First-principles data

With DFT (LDA), we obtain for a neutral Si vacancy (next to 2 Ge, 3 Ti and 4 Zr) in ZrTiSiGe (Pm) (32-atom cell) a near-Fermi-level density of states (DOS, window half-width ≈ 0.4 eV) of 0.550 states/eV per atom.

With DFT (LDA), we obtain for In substituting for Cd in CdSnZn2Te4 (I-4) (1 in 4) (remark: doubtful: it includes the strain energy of another functional's geometry) a substitution energy E<sub>sub</sub> of 0.5 eV.

With HISS, we obtain for a BaMnP<sub>2</sub>Se<sub>8</sub>(10-10) slab (P-3, trigonal) (10.5 Å thick layer) a maximum site-projected spin moment of 4.047 μ_B.

With MACE-MPA-0 (machine-learned potential), we obtain for Ga on the B site in AlBNP (Pmc2<sub>1</sub>, orthorhombic) (on 1 of 8 sublattice sites) a substitution energy E<sub>sub</sub> of 0.2 eV.

Calculations on a neutral O interstitial in Ba4Sn2Bi5 (P-1) (33-atom cell) with DFT-HSE06 yield a near-Fermi-level density of states (DOS, window half-width ≈ 0.4 eV) of 0.382 states/eV per atom.

With DFT-HSE06, we obtain for Te on the Se site (site 4 of 4) in Cd<sub>2</sub>MgSSe<sub>2</sub> (Cm, monoclinic) (on 1 of 12 sublattice sites) a calculated largest spacing between adjacent energy levels near the Fermi level of 2.122 eV and a calculated ε(lowest unoccupied) − ε(highest occupied) of 2.122 eV.

Calculations on Cd<sub>8</sub>O<sub>2</sub>S<sub>5</sub>Se (Pm, monoclinic) with DFT-PBEsol yield an effective mass of electrons of 0.08 m_e.

With HSE12, we obtain for the (10-10) surface of MnHfSb2 (P-3m1) (3.4 Å film) a total magnetic moment per atom of 1.2 μB/atom.

Calculations on a CaCo<sub>2</sub>Sn<sub>2</sub>(1 0 0) slab (I4/mmm, tetragonal) (4.2 Å thick layer) with DFT-r2SCAN yield a near-Fermi-level density of states (DOS, window half-width ≈ 0.2 eV) of 0.723 states/eV per atom, a spin polarization near E<sub>F</sub> of -15.40 % and a maximum site-projected spin moment of 1.808 μ_B.

Calculations on a neutral O vacancy (3-fold site) in BaMnS2O8 (R-3) (36-atom cell) with DFT-r2SCAN yield a mean outward displacement of first-shell atoms from the defect site of -0.177 Å and a greatest distance moved by any host atom of 0.342 Å.

With optB88-vdW, we obtain for W on the Ti site in Heusler AlCo<sub>2</sub>Ti (25% W substitution) a near-Fermi-level density of states (DOS, window half-width ≈ 0.4 eV) of 0.557 states/eV per atom, a spin polarization near E<sub>F</sub> of 39.79 %, a net magnetic moment of the simulation cell (spin only) of 6.04 μ_B and a maximum site-projected spin moment of 0.796 μ_B.

With N12, we obtain for a neutral C interstitial in Y2PdAg (P4/mmm) (32-atom cell) a near-Fermi-level density of states (DOS, window half-width ≈ 0.4 eV) of 0.709 states/eV per atom.